Crystal  Symmetry  System  Method  Remark  Result
aqueous cleavage of the Si-C bond of Si(OH)3-CH2SiH3 (a cluster model of SiC or SiCO) by OH⁻ with N(CH3)4⁺  -  3 more waters included explicitly, 1 mol dm⁻³ etchant with its components already associated, proceeds associatively  ωB97M-V/C-PCM//B3LYP-D4  this method missed its lab check  G(reactant complex) − G(separated reactants) at 25 °C -21.3 kJ mol⁻¹; free energy of the Si–O bond-forming transition state TS1 relative to the isolated reactants at 25 °C 32.1 kJ mol⁻¹; G(adduct intermediate) − G(separated reactants) at 25 °C 11.0 kJ mol⁻¹; free energy of the second transition state (Si–C bond breaking and hydrogen transfer) relative to the isolated reactants at 25 °C 80.6 kJ mol⁻¹; free energy of the product complex with respect to the isolated reactants at 25 °C -97.8 kJ mol⁻¹
monoclinic hafnia  -  nitrogen-hydrogen pair (N_O–Hᵢ), charge +2, at a 3-fold site of O, C1 symmetry, local vibrational mode: the 2nd highest of 3, a bend or wag of H across its bond to N  PBEsol at r²SCAN's lattice  -  harmonic vibrational wavenumber 1399 cm⁻¹
gas-phase reaction Cr(CO)5(py) → Cr(CO)5 + pyridine  -  py: pyridine  a collision-limit estimate on ωB97M(2)//PBE0-D3(BJ)  not checked against measurements  upper-bound log10 k(p→∞) at 200 °C, with k in s⁻¹ 1.7; upper-bound log10 k(p→∞) at 300 °C, with k in s⁻¹ 4.8; upper-bound log10 k(p→∞) at 400 °C, with k in s⁻¹ 6.9
p(2×2)-O/Ir(111) (0.25 ML, fcc hollow)  -  surface O atom (bonded to Ir, and to C of the adsorbate; 0.8 Å above the adsorbate-free surface's top heavy atom) beside intact adsorbed aniline, coverage = 0.98/nm2  r²SCAN on r²SCAN+rVV10 geometries  a bond of the surface opens  ground-state Bader charge of O -1.01 e; q_Bader(O) with the core hole (hole charge included) -0.68 e
indium gallium zinc oxide  #160  hafnium on the zinc site (Hf_Zn), Δμi = 0 for all elements, relative to the elemental phases  rev-vdW-DF2 with HSE06 band edges  not checked against measurements  formation energy with the Fermi level at midgap -6.35 eV; thermodynamically stable charge state at EF = E_VBM + Eg/2 2 e
orthorhombic Pca2_1 Hf₀.₅Zr₀.₅O₂ with Gd and Sc on 3.12% and 3.12% of the cation sites and compensating V_O on 1.56% of the O sites  -  0 GPa, one Hf₁₅Zr₁₅GdScO₆₃ quasirandom supercell, spatially uniform +P to −P switching, tetragonal pathway  r²SCAN+rVV10  4f levels left out  transition-state cell volume normalized per cation site 33.68 Å3; theoretical energy band gap (at the transition state) 4.25 eV
gas-phase dissociation AlH(NEtMe)⁻ → Al(NEtMe) + H⁻  -  -  ωB97M-V//ωB97X-D3(BJ)  not checked against measurements  0 K dissociation energy 2.01 eV
amorphous Si₃N₄ surface with 4.3 NH₂ nm⁻² and 4.3 NH nm⁻²  -  reaction Mo(NMe2)4 → MoC8H24N4* (in which the surface's N-Si bond parts; Mo(NMe2)4 = tetrakis(dimethylamido)molybdenum), in-plane cell area 1.16 nm²  HSE06-D3(BJ)//r²SCAN+rVV10  r2SCAN+rVV10 missed its lab check on barriers; a structure isn't fully relaxed; its edge-sharing tetrahedra may be unusually reactive; one patch of a glass that a learned potential made; the slab has a lower form  apparent activation energy relative to the separated reactants 0.59 eV
hydroxylated hexagonal La2O3(0001), with 10.0 OH per nm²  -  reaction O-H* + Ta(NtBu)(NEt2)3 → O-Ta(NtBu)(NEt2)2* + HNEt2 (first ligand exchange), 1.20 nm² cell  r²SCAN+rVV10  crowded by its periodic images  ZPE contribution to the surface reaction barrier Ea, referenced to the adsorbed reactant -0.08 eV; change in the transition-state energy on including ZPE, versus separated reactants -0.07 eV
hexagonal dinickel phosphide  -  r²SCAN geometry  PBEsol + Boltzmann transport with a constant mean free path  the same calculation in r2SCAN missed its lab check; a component's sign depends on the scattering that is assumed  weak-field ordinary Hall coefficient at 295 K with the magnetic field along the a axis 1.35 ×10⁻¹⁰ m³/C; RH (ordinary, B → 0, B ∥ c, T = 295 K, negative if electron-like) 1.82 ×10⁻¹⁰ m³/C; ordinary RH at 295 K (low-field limit, directional average, negative if electron-like) 1.51 ×10⁻¹⁰ m³/C
wurtzite zinc oxide  -  platinum on the zinc site (Pt_Zn), charge +1, spin 1/2, about Cs symmetry, nucleus: Zn with 4 O at 1.96 to 2.01 Å, 3.05 Å from the atom with the most spin, mean of 2 alike  r²SCAN on HSE06 geometries  -  ⁶⁷Zn electric quadrupole coupling e²qQ/h 7.84 MHz; ∫(ρ↑ − ρ↓) dV over the atom's Voronoi cell 0.011 electrons
gas-phase ion-pair formation e⁻ + Ta(tBu)Cl4 → Ta(tBu)Cl3⁺ (rearranged) + Cl⁻ + e⁻  -  -  B2GP-PLYP-D3(BJ)//ωB97X-D3(BJ)  not checked against measurements  0 K thermochemical threshold energy 6.65 eV
α-cristobalite SiO₂(101) with single silanols (one OH per surface Si) at 4.9 per nm²  -  reaction O-HfBr3* + H2S → O-HfBr2(SH)* + HBr (co-reactant's ligand exchange; following O-H* + HfBr4 → O-HfBr3* + HBr; the grafted Hf is bonded to one O and one OH of the surface), in-plane supercell area 1.63 nm²  transition-state theory on HSE06-D3(BJ)//r²SCAN+rVV10  r2SCAN+rVV10 missed its lab check on barriers; the products lie above the transition state  log10 of the rate in s⁻¹ per unoccupied site for gas-phase reactant at 1 Torr crossing the barrier at 100 °C -4.7; log10 of the rate in s⁻¹ per unoccupied site for gas-phase reactant at 1 Torr crossing the barrier at 200 °C -3.4; log10 of the rate in s⁻¹ per unoccupied site for gas-phase reactant at 1 Torr crossing the barrier at 300 °C -2.6; log10 of the rate in s⁻¹ per unoccupied site for gas-phase reactant at 1 Torr crossing the barrier at 400 °C -1.9; log₁₀ of the first-order rate constant for reaction from the adsorbed state, in s⁻¹, at 100 °C -0.4; log₁₀ of the first-order rate constant for reaction from the adsorbed state, in s⁻¹, at 200 °C 2.1
BHBr₂* → BHBr* + Br* on W(110)  -  -  harmonic transition-state theory on r²SCAN+rVV10//rev-vdW-DF2  the same calculation in rev-vdW-DF2 missed its lab check on barriers  log10 of the rate constant of the forward reaction in s⁻¹ at 200 °C 12.2; log10 of the rate constant of the forward reaction in s⁻¹ at 300 °C 12.2; log10 of the rate constant of the forward reaction in s⁻¹ at 400 °C 12.3; log10 of the reverse rate constant in s⁻¹ at 300 °C, per site at unit coverages 0.7; log10 of the probability of reaction per surface impingement from the gas at 300 °C 0.0
zinc-blende Si₀.₅Ge₀.₅  #216  antimony on the silicon site (Sb_Si), ordered alloy, ground-state structure in each charge state  DFT (r2SCAN)  not checked against measurements  elastic dipole P at charge +1, Fermi level at the valence band maximum, with Pij = P δij (positive for expansion of the host) 7.3 eV
single gas-phase pair of neutral B and Zn atoms  -  b = 0 trajectory on the lowest electronic state found, as a function of relative translational energy  scalar-relativistic CCSD(T)  not checked against measurements  minimum approach distance at an energy of 1 eV 1.700 Å; minimum approach distance at an energy of 3 eV 1.512 Å; minimum approach distance at an energy of 10 eV 1.232 Å; minimum approach distance at an energy of 30 eV 0.966 Å; minimum approach distance at an energy of 100 eV 0.705 Å; minimum approach distance at an energy of 300 eV 0.517 Å
(011) twin boundary of NiSi in its MnP-type structure  -  -  DFT-PBEsol  not checked against measurements  work of separation 3.47 J/m²
amorphous-phase Ga₂O₃  -  Ga atom (bonded to 5 O; 3.73 Å from the defect) at interstitial H (charge +1; as a hydroxyl; nearest metals Ga at 2.4 Å, Ga at 2.5 Å, Ga at 2.6 Å, Ga at 2.6 Å and Ga at 2.7 Å)  DFT (r2SCAN)  not checked against measurements; a learned potential made the glass; without the cell's charged background, about 0.2 eV higher per unit of positive charge; with the core hole its sign may differ  initial-state gallium 1s core-electron binding energy minus its mean value in the film without defects 0.20 eV; Ga 1s binding energy shift in the initial-state approximation, relative to the same atom without the defect 0.09 eV
aqueous-phase reaction C₂HF₃O₂ = C₂F₃O₂⁻ + H⁺  -  ligand, in any protonation state: trifluoroacetate  ωB97M-V/SMD//B3LYP-D4 with 12 explicit outer waters plus a DLPNO-CCSD(T) correction found without them  the method's mean absolute error on like measurements is 1.0 log units; a species often fell apart among outer waters  −log₁₀ Ka (T = 25 °C) 0.4
reaction MoBr(CO)₂(g) → Mo(CO)₂(g) + Br(g)  -  -  PBE0-D3(BJ)//ωB97X-D3(BJ)  not checked against measurements; a ground state's spin is unsure  bond dissociation energy (BDE) at 0 K 3.74 eV
rutile titanium dioxide  -  beryllium on the titanium site (Be_Ti)  hybrid DFT (HSE06)  -  nearest-neighbour Be–O distance, charge state +2 1.60 Å; off-center distance of the Be dopant, charge state +2 0.85 Å; nearest-neighbour Be–O distance, charge state -2 1.56 Å; off-center distance of the Be dopant, charge state -2 1.09 Å
WF6 adsorbed on fluorinated rutile SnO2(110), with 4.7 terminal F and 4.7 bridging F per nm²  -  coverage 0.78 per nm², intact  rev-vdW-DF2//r²SCAN+rVV10  not checked against measurements; depends on the slab's thickness  adsorption energy E_ads (negative = exothermic) -0.23 eV
abstraction AlCl₃(g) + SiCl₃(g) → AlCl₂(g) + SiCl₄(g)  -  -  ωB97X-D3(BJ)  -  S(TS) − S(separated reactants) at 298 K and 1 bar on the doublet spin surface -168.6 J/(mol K); ΔZPE‡ (doublet, relative to separated reactants) 2.2 kJ mol⁻¹
the aqueous conversion of [In(C3H4N2)2(H2O)4]³⁺ (octahedral, singlet, ligand bound by 2 ring N, protonated at ring N ×2) to [In(C3H4N2)2(H2O)5]³⁺ (pentagonal bipyramidal, singlet, ligand bound by 2 ring N, protonated at ring N ×2)  -  balanced by liquid water; ligand, in any protonation state: imidazole  r²SCAN-D4/SMD//B3LYP-D4 with no outer waters  not checked against measurements  change in standard Gibbs free energy at 25 °C 7.4 kJ mol⁻¹
vacancy on the O sublattice at the 180° ferroelectric domain wall on (010) in polar orthorhombic (Pca2₁) ZrO₂  -  sign-flipped tetragonal distortion, zero polar-layer shift, Pbca-like at the wall, q = +2, defect at x = 0.25, y = 0.25, z = 0.25 of the nonpolar parent cell, 4-fold O site, areal density 1/(54 Å²) on the wall, wall migration with oxygen passing through the plane of cations  r²SCAN on r²SCAN+rVV10 geometries  not checked against measurements  domain-wall motion barrier without the defect, for the same wall area 0.688 eV
a-InGaZnO (In:Ga:Zn = 2:3:1) with one O atom replaced by F  -  O site originally coordinated by two Ga at 1.95 and 2.12 Å and two In at 2.13 and 2.30 Å  hybrid DFT (HSE06)  a learned potential made the glass; not checked against measurements; one site in one model  (+/−) transition level below the conduction band -0.43 eV
MoO2(CH3C(O)CHC(CH2)O)(acac) adsorbed on Mo(111)  -  acac: acetylacetonate  rev-vdW-DF2  -  net QTAIM charge on the adsorbate -4.14 e; ΔΦ_ads at an area of 1.55 nm² per adsorbate -0.35 eV; highest unscaled harmonic adsorbate frequency ω_max 3091 cm⁻¹
gaseous GeCl2(CO)  -  name: carbonyldichlorogermanium  binary-encounter-Bethe (BEB) theory on Hartree-Fock orbitals with an ωB97M-V threshold  not checked against measurements  kiz (Maxwellian, Te = 2 eV) 2.6e-16 m³/s; kiz (Maxwellian, Te = 3 eV) 2.3e-15 m³/s; kiz (Maxwellian, Te = 5 eV) 1.6e-14 m³/s; kiz (Maxwellian, Te = 10 eV) 8.4e-14 m³/s
reaction Ru(chd)(CO)3* → Ru(chd)(CO)2* + CO* on Al-terminated RuAl(100)  -  chd: 1,3-cyclohexadiene  r²SCAN+rVV10//rev-vdW-DF2  the same calculation in rev-vdW-DF2 missed its lab check; DFT didn't follow the whole path  transition-state energy relative to the gas-phase reactant -0.90 eV
removal of one neutral fluorine atom from gaseous MoF₅Cl⁻ to leave MoF₄Cl⁻  -  -  ωB97M-V//ωB97X-D3(BJ)  not checked against measurements  0 K dissociation energy 4.05 eV
gas-phase reaction BEt3 + H2O → BEt2(OH) + C2H6  -  -  transition-state theory on r²SCAN-D4//PBE0-D3(BJ)  not checked against measurements; the barrier from the reactants' complex may be much higher  lg(k′/s⁻¹) at 200 °C and 100 Pa coreactant partial pressure, pseudo-first-order -6.1; lg(k′/s⁻¹) at 300 °C and 100 Pa coreactant partial pressure, pseudo-first-order -4.6; lg(k′/s⁻¹) at 400 °C and 100 Pa coreactant partial pressure, pseudo-first-order -3.6
(Zn, V) co-doped layered hexagonal AlN with 16.7% Zn and 8.33% V on the cation sites, layers held flat  -  stress-free, Al₃₆Zn₈V₄N₄₈ SQS supercell, one configuration  DFT (r2SCAN)  not checked against measurements  unit-cell parameter a 3.315 Å; unit-cell edge c 4.235 Å